First-principles data

crystal; system; theory; remark; ΔG_ads (harmonic approximation, 200 °C, 10 Pa) [eV]; ΔG_ads (harmonic approximation, 300 °C, 10 Pa) [eV]; ΔG_ads (harmonic approximation, 400 °C, 10 Pa) [eV]
CH3CH2CH2CH3(ads) on NbSi2(10-12) with Si termination; -; rev-vdW-DF2; this method missed its lab check on binding energies; 0.71; 0.93; 1.15
Cu(111) with adsorbed SiHI3; -; optB88-vdW//rev-vdW-DF2; "the same calculation in rev-vdW-DF2 missed its lab check on binding energies; some starts fell apart, so it may be short-lived"; 0.35; 0.60; 0.85
CH2NH(ads) on Al3Ta(110) with Al termination; -; rev-vdW-DF2; this method missed its lab check on binding energies; -0.22; 0.05; 0.32
RhF6 adsorbed on Al/Rh-terminated RhAl(110); -; r²SCAN+rVV10//rev-vdW-DF2; "the same calculation in rev-vdW-DF2 missed its lab check on binding energies; some starts fell apart, so it may be short-lived"; -4.84; -4.61; -4.38
CH3OH adsorbed on Si-terminated tetragonal MoSi2(112); -; r²SCAN+rVV10//rev-vdW-DF2; the same calculation in rev-vdW-DF2 missed its lab check on binding energies; 0.37; 0.61; 0.84
PhEt adsorbed on Ru(0001); PhEt: ethylbenzene; optB88-vdW//rev-vdW-DF2; the same calculation in rev-vdW-DF2 missed its lab check on binding energies; -1.06; -0.77; -0.49
AlH2(N(CH3)2) on Al3Ti(110) terminated by aluminum; -; RPBE//rev-vdW-DF2; "the same calculation in rev-vdW-DF2 missed its lab check on binding energies; some starts fell apart, so it may be short-lived"; -0.03; 0.25; 0.52
Mo(321) with adsorbed CHCCCH; -; optB88-vdW//rev-vdW-DF2; the same calculation in rev-vdW-DF2 missed its lab check on binding energies; -4.05; -3.77; -3.48
tmeda adsorbed on Si-terminated NiSi2(111); tmeda: tetramethylethylenediamine; optB88-vdW//rev-vdW-DF2; the same calculation in rev-vdW-DF2 missed its lab check on binding energies; -0.04; 0.25; 0.55
Ir(111) with adsorbed SiH3Cl; -; optB88-vdW//rev-vdW-DF2; "the same calculation in rev-vdW-DF2 missed its lab check on binding energies; some starts fell apart, so it may be short-lived"; 0.63; 0.84; 1.06
cyclo[C(CH2)CHCHCHCH] adsorbed on Ni-terminated δ-Ni2Si(100) (axes b < a < c); -; r²SCAN+rVV10//rev-vdW-DF2; the same calculation in rev-vdW-DF2 missed its lab check on binding energies; -1.69; -1.40; -1.12
Rh(111) with adsorbed CH2F2; -; rev-vdW-DF2; this method missed its lab check on binding energies; 0.83; 1.04; 1.24
MoCl3 adsorbed on Si-terminated Mo3Si(110); -; RPBE//rev-vdW-DF2; the same calculation in rev-vdW-DF2 missed its lab check on binding energies; -1.02; -0.74; -0.45
C2H4 adsorbed on Co/Si-terminated CoSi2(110); -; r²SCAN+rVV10//rev-vdW-DF2; the same calculation in rev-vdW-DF2 missed its lab check on binding energies; -0.34; -0.08; 0.18
CH3F(ads) on TaSi2(10-12) with Si termination; -; optB88-vdW//rev-vdW-DF2; the same calculation in rev-vdW-DF2 missed its lab check on binding energies; 0.69; 0.88; 1.06
HN(CH3)2* on γ-TiAl(110) with Al termination; -; rev-vdW-DF2; this method missed its lab check on binding energies; 0.14; 0.39; 0.64